Simulation summary

At the AK13 level, scheelite O$_{4}$SrW (I4$_{1}$/a, tetragonal) (remark: doubtful) shows a hole conductivity effective mass (directional harmonic mean) of 3.350 m₀.
According to DFT-PBEsol, Co7Pt (Fm-3m) (+2% biaxial strain in the (001) plane) (remark: doubtful) has an energy relative to the unstrained structure of 7.757 meV atom⁻¹.
According to HISS, Be$_{8}$HfTa$_{3}$ (Fmmm, orthorhombic) has a D(E) averaged from about 0.4 eV below to about 0.4 eV above E$_{F}$ of 0.244 states/eV per atom.
According to DFT-PBEsol, I$_{2}$NbS (C2, monoclinic) (remark: doubtful) has an electron effective mass of 0.57 m₀.
At the r2SCAN+D3(BJ)-ATM level, TiPt2S2Se4 (P3m1) shows a mean atomic volume of 21.1 Å³ per atom.
Experiment gives AlNi3 (Pm-3m) a Young's modulus of 200 GPa. Experiment gives AlNi3 (γ', Pm-3m) a shear modulus of 77 GPa (polycrystalline average). According to HISS, AlNi$_{3}$ (I4/mmm, tetragonal) (remark: doubtful: it relaxed to a cell whose proportions differ from the given one's by over 8%) has a D(E) averaged from about 0.2 eV below to about 0.2 eV above E$_{F}$ of 0.370 states/eV per atom, a Fermi-surface average of v$_{F}$ of 5.606 10⁵ m/s, an isotropic shear modulus μ (Hill approximation) of 64.61 GPa, an E$_{VRH}$ of 175.2 GPa, an elastic stiffness c11 of 294.4 GPa and an elastic stiffness c12 of 115.9 GPa.
According to rev-vdW-DF2, PdO2F2 (P-1) has an electron effective mass of 2.10 m₀.
At the DFT-PBEsol level, Pb3Fe2O4Cl2 (I4/mmm) shows a formation enthalpy of -1.04 eV/atom.
At the DFT-r2SCAN level, AgLaN (P4/nmm, tetragonal) shows a D(E) averaged from about 0.2 eV below to about 0.2 eV above E$_{F}$ of 0.623 states/eV per atom.
At the WC level, Cr$_{2}$Cu$_{2}$S$_{6}$Sb (C2/m, monoclinic) (spins parallel) shows a net magnetization of 0.45 Bohr magnetons per atom.
At the DFT-HSE06 level, Cl$_{6}$NiSn (R$\bar{3}$, rhombohedral) (remark: doubtful: it includes the strain energy of another functional's geometry) shows a formation enthalpy of -0.96 eV/atom.
At the MS1 level, ullmannite-type BiIrSe (+1.6% uniaxial strain along [111], other dimensions held) shows an electron effective mass of 0.37 m₀.
At the RPA@r2SCAN level, CIrMgNiRu (Pmmm, orthorhombic) shows a formation enthalpy of -0.03 eV/atom.
According to r2SCANh, Al$_{2}$As$_{6}$GaIn$_{3}$ (Cm, monoclinic) (-1.2% biaxial strain in the (001) plane) has a computed direct band gap of 1.334 eV and a median optical transition energy E$_{med}$ of 4.739 eV.
At the DFT-HSE06 level, GaIrMgTi (F$\bar{4}$3m, cubic) shows a formation enthalpy of -0.70 eV/atom.
At the DFT (LDA) level, TeAsBr (C2/m) (on the lattice of TeAsI) (remark: doubtful) shows a hole conductivity effective mass (directional harmonic mean) of 0.922 m₀.
According to r2SCAN+D3(BJ)-ATM, C$_{5}$H$_{4}$N$_{2}$O$_{2}$ (P2$_{1}$/m, monoclinic) has a computed VBM–CBM gap of 3.13 eV.
According to DFT-r2SCAN, BaFeLaMg$_{2}$ (Imma, orthorhombic) (C2/m order) has a mean atomic volume of 28.1 Å³ per atom.
At the DFT-r2SCAN level, NPRu (Pmn2$_{1}$, orthorhombic) (Pm order) shows a mean atomic volume of 11.5 Å³ per atom.
According to MACE-MPA-0 (machine-learned potential), Cu$_{5}$Fe$_{3}$ (P2/m, monoclinic) has an isotropic shear modulus μ (Hill approximation) of 50.36 GPa, an E$_{VRH}$ of 134.9 GPa, a highest Γ-point phonon frequency of the simulation cell of 240.5 cm^-1, a Poisson's ratio (Voigt–Reuss–Hill average) of 0.340, a polycrystalline longitudinal sound velocity of 4.983 km s⁻¹ and a polycrystalline transverse sound velocity of 2.456 km s⁻¹.
At the PBEsol+D3 level, indium gallium aluminum phosphide (In4GaAlP6) (Cm) (remark: doubtful: it includes the strain energy of another functional's geometry) shows a formation enthalpy of -0.29 eV/atom.
At the DFT-r2SCAN level, Ag$_{3}$AsO$_{4}$ (P$\bar{4}$3n, cubic) (at 8 GPa) shows a D(E) averaged from about 0.4 eV below to about 0.4 eV above E$_{F}$ of 0.248 states/eV per atom.
According to DFT-r2SCAN, Ta$_{4}$WZr$_{3}$ (P4/mmm, tetragonal) has a D(E) averaged from about 0.2 eV below to about 0.2 eV above E$_{F}$ of 1.514 states/eV per atom.
At the DFT-HSE06 level, CFe$_{2}$Ga (P$\bar{6}$m2, hexagonal) (-2% biaxial strain in the (10-10) plane) shows a computed VBM–CBM gap of 0.00 eV.
According to r2SCAN+SOC, Au$_{4}$GeLi$_{4}$ (I4/mmm, tetragonal) has a D(E) averaged from about 0.2 eV below to about 0.2 eV above E$_{F}$ of 0.299 states/eV per atom.
According to DFT-PBEsol, Fe6In2N (Fm-3m) has a net magnetization of 1.11 Bohr magnetons per atom.
According to M08-HX, Cd4Hg2SeTe5 (Cm) has a computed direct band gap of 3.107 eV.
According to r2SCAN+D3(BJ), Pt$_{2}$S$_{3}$ (R$\bar{3}$m, rhombohedral) has a D(E) averaged from about 0.2 eV below to about 0.2 eV above E$_{F}$ of 0.203 states/eV per atom.
According to DFT-r2SCAN, Fe$_{7}$Pd (Pmmm, orthorhombic) has a D(E) averaged from about 0.2 eV below to about 0.2 eV above E$_{F}$ of 0.516 states/eV per atom, a spin polarisation of the electronic states near the Fermi level of -50.61 %, an isotropic shear modulus μ (Hill approximation) of 68.61 GPa, an E$_{VRH}$ of 182.6 GPa, a largest local magnetic moment (spin contribution) of 3.112 μB and a μ$_{orb}$ of the most magnetic element of 0.051 μB.
At the r2SCAN-L level, Li2HgGeS3Se (Cc) shows a computed VBM–CBM gap of 1.68 eV.
According to vdW-DF2, Au$_{7}$Nb$_{6}$ (R$\bar{3}$m, rhombohedral) (on the lattice of Nb6Ni7) has a D(E) averaged from about 0.4 eV below to about 0.4 eV above E$_{F}$ of 0.732 states/eV per atom.
According to HSE06+D3, C2Br3N (Cmc21) (at 3 GPa) has an electron effective mass of 1.09 m₀.